With HSE06 ΔSCF on r²SCAN+rVV10 geometries, we obtain for a C atom (in a molecule with no bond to the surface; bonded to H, 2 C and Zr; one of 5 alike) of intact adsorbed ZrCp(NMe2)3 on a-SiO2 (4.1 OH/nm²) (at a coverage of 0.69/nm²) (remark: its lab check passed, but had no case like this; one small patch, and a learned potential made the glass; the surface is metastable, as it has a lower form; at best metastable, as a reacted form is lower) a core-level C 1s binding energy (from the vacuum level of the adsorbate-free surface, calibrated to one measured line) of 290.63 eV. With r²SCAN ΔSCF on r²SCAN+rVV10 geometries, we obtain for a C atom (in C6H15HfN2; bonded to 3 H and C; C-C 1.51 Å) of the adsorbed product of the step O-Hf(NEtMe)3* → O-Hf(NEtMe)(NMeCHMe)* + HNEtMe (earlier: Hf(NEtMe)4 binds at O-H and loses NEtMe as HNEtMe) on hydroxylated m-HfO2(-111) with terminal and bridging OH coverages of 2.3 and 2.3 nm⁻² (at a coverage of 0.76/nm²) (remark: its lab check passed, but had no case like this; the product may have lower forms) a core-level C 1s binding energy (from the vacuum level of the adsorbate-free surface, calibrated to one measured line) of 289.57 eV. With RPBE ΔSCF on r²SCAN+rVV10 geometries, we obtain for a C atom (in C3H7Cl2Si; bonded to 3 H and C) of reacted Si(nPr)Cl3 (split into C3H7Cl2Si (on Ru) and Cl (on Ru)) on Ru(0001) (clean surface) (at a coverage of 0.99/nm²) (remark: its lab check passed, but had no case like this; other products may be lower; the hole is probably overscreened in this small cell; a charge-transfer final state, so the main line may lie higher) a core-level C 1s binding energy (from the Fermi level, calibrated to one measured line) of 285.00 eV. Calculations on a C atom (bonded to H, 2 C and Ru; one of 5 alike) of intact adsorbed RuCpEt(CO)2 on Mo(110), with half a layer of O in threefold hollows (2×1) (coverage 0.89 per nm²) with PBEsol ΔSCF on r²SCAN+rVV10 geometries (remark: its lab check passed, but had no case like this) yield a core-level C 1s binding energy (from the Fermi level, calibrated to one measured line) of 284.66 eV.